1. Ru (P6₃/mmc, #194), interstitial N, minimum-energy position, CN = 6 (N–Ru), via dissociation of NH₃ into dissolved N and free H₂: r2SCAN+rVV10 on rescaled r2SCAN geometries (remark: the same calculation in r2SCAN missed its lab check on heats of solution) solution energy (without zero-point energy) 2.73 eV, solution energy (with zero-point energy from r2SCAN) 2.30 eV
2. GaN (P63mc) with Ge on 6.25% of the N sites (2.7×10²¹ cm⁻³), periodic array of neutral dopants, at the undoped r2SCAN lattice, no spin-orbit coupling: LAK on r2SCAN geometries (remark: not checked against measurements; the valence band edge is ill-defined) calculated mean energy of the third-lowest majority-spin impurity band in the gap (above the valence band edge) 1.38 eV, calculated bottom of the third-lowest majority-spin impurity band in the gap (above the valence band edge) 0.75 eV, calculated top of the third-lowest majority-spin impurity band in the gap (above the valence band edge) 1.93 eV, filling of the third-lowest majority-spin impurity band in the gap 81 %, share on Ge of the third-lowest majority-spin impurity band in the gap 33 %, share on Ge's neighbors of the third-lowest majority-spin impurity band in the gap 29 %
3. one Ti adatom on unpassivated Si(100) with buckled Si–Si dimers in a p(2×2) arrangement: HSE06+D3(BJ)//r2SCAN+rVV10 (remark: the same calculation in r2SCAN+rVV10 missed its lab check on metal adatoms; D3's coefficients switch near this geometry) adsorption energy from the free atom (negative if bound) -4.525 eV
4. gaseous ZrF4(SMe2), name: (dimethyl sulfide)tetrafluorozirconium: ωB97M-V without VV10//ωB97X-D3(BJ) (remark: not checked against measurements) mean static electronic polarizability 12.3 Å³
5. restructured a-SiO₂ with F after substituting 2 F for each of 2.1 O atoms per nm², cell area 1.45 nm²: r2SCAN+rVV10 (remark: one patch of a glass that a learned potential made) mean Bader charge before the modification (surface Si bonded to 1 F of the added atoms) 3.37 e, mean Bader charge after the modification (surface Si bonded to 1 F of the added atoms) 3.38 e, mean length of the intact back bonds to O before the modification (surface Si bonded to 1 F of the added atoms) 1.618 Å, mean length of the intact back bonds to O after the modification (surface Si bonded to 1 F of the added atoms) 1.606 Å
6. gas-phase reaction GaH2(NEt2) → GaH3 + EtN=CHMe: ωB97M-V//PBE0-D3(BJ) (remark: not checked against measurements) reaction enthalpy at 298 K 120.6 kJ/mol, Gibbs energy of reaction at 298 K and 1 bar 73 kJ/mol, Gibbs energy of reaction at 500 K and 1 bar 39 kJ/mol, Gibbs energy of reaction at 700 K and 1 bar 6 kJ/mol
7. gaseous TiBr3Cl: ωB97X-D3(BJ) dipole moment 0.17 D
8. reaction Al(CH3CH(CH2)CH3)3I* + Cu* → Al(CH3CH(CH2)CH3)2I* + Cu(CH3CH(CH2)CH3)* on Al-terminated θ-CuAl2(001): RPBE//rev-vdW-DF2 (remark: the surface itself rearranges; the saddle is only one stage's, and another may be higher; DFT didn't follow the whole path; the saddle is mainly another motion than the bond's breaking) activation barrier from the separately adsorbed reactants 0.36 eV
9. TiCp2Cl2 adsorbed on hydroxylated α-Al2O3(0001), with 15.3 bridging OH per nm², coverage 0.73 × 10¹⁴ cm⁻², molecular state: r2SCAN+rVV10 deformation energy of the surface 0.07 eV, deformation energy of the adsorbate 0.04 eV, interaction energy of the deformed adsorbate and surface -1.12 eV, nonlocal dispersion term of the adsorption energy -0.52 eV
10. a 5-atom Cu cluster on Co(0001), lowest form found, unreacted with the surface: r2SCAN+rVV10 (remark: this method missed its lab check) binding energy per atom against isolated adatoms (positive if bound) 0.33 eV, energy to detach one atom as an isolated adatom 0.53 eV, energy per atom relative to the bulk metal 0.43 eV, binding energy per atom against free atoms (positive if bound) 3.71 eV, energy to split into adsorbed clusters of 3 and 2 atoms 0.74 eV
11. BN (F4̄3m, #216), substitutional Sb impurity at the B site, defect charge +1, spin magnetic moment 1 μB: HSE (remark: from a small supercell, whose images affect the defect strongly) on-site force constant of Sb (softest direction) 39.4 eV/Å², on-site force constant of Sb (intermediate direction) 54.2 eV/Å², on-site force constant of Sb (stiffest direction) 54.2 eV/Å²
12. bare Cu(111) surface, reaction SiH2I2 → SiHI2* + H*, supercell area of 0.88 nm²: RPBE//r2SCAN+rVV10 (remark: r2SCAN+rVV10 missed its lab check on barriers) transition-state energy (relative to the separated reactants) 0.46 eV
13. EtOH adsorbed on bare monoclinic HfO2(001), coverage 0.95 × 10¹⁴ cm⁻², molecular state: RPA+rSE@PBEsol//r2SCAN+rVV10 (remark: not checked against measurements; the surface is metastable, as it has a lower form; at best metastable, as a reacted form is lower in r2SCAN+rVV10) adsorption energy (negative if bound) -1.90 eV
14. a Si dangling bond (backed by three C) near the interface of SiO2 on the polar faces of 4H-SiC, 0.8 Å into the 4H-SiC from interface 1, the Si face, (0001), of 4H-SiC against SiO2, total charge 0, reaction: Si-H + HF → Si-F + H2: HSE (remark: one path at one site in one model; not checked against measurements) energy of the initial state relative to the neutral passivated site alone and HF in the gas -0.21 eV, energy of the transition state relative to the neutral passivated site alone and HF in the gas 1.32 eV, energy of the final state relative to the neutral passivated site alone and HF in the gas -0.69 eV, reaction energy from separated reactants to separated products -0.83 eV
15. •N≡Si2Ga center near the Si₃N₄ interface with polar GaN surfaces, 1.3 Å into the amorphous Si3N4 from interface 1, the Ga face, (0001), of GaN against Si3N4, total charge 0, reaction: N-H + H′2 → N-H′ + HH′: HSE (remark: one path at one site in one model; an end point may not be fully relaxed; the path dips below its end; not checked against measurements) reaction energy (final less initial state) 0.00 eV
16. ZnGaInO₄ (P2/m, #10), substitutional P impurity at the O site, Ga and Zn ordered in rows, charge +2, spin 1/2, on the O site with 2 Ga and 2 Zn at a mean 2.03 Å, about C1 symmetry, nucleus: O with 1 Ga at 1.97 Å and 3 In at 2.18 to 2.38 Å, 2.73 Å from the atom with the most spin: HSE (remark: this charge is never the stable one) isotropic ¹⁷O hyperfine coupling a -14.0 MHz, axial ¹⁷O hyperfine coupling b (A∥ = a + 2b) -8.29 MHz, quadrupole coupling eQVzz/h of ¹⁷O -1.81 MHz, field-gradient asymmetry η 0.82, net spin on the atom (in its Voronoi cell) 0.049 electrons, net s spin on the atom (in its PAW sphere) 0.002 electrons